DFT results

When the silver mercury aluminum sulfide AgHg₂AlS₄ in I4̄2m is calculated with PET-MAD-S 1.6 (machine-learned potential), the mean atomic volume is 23.6 Å^3/atom.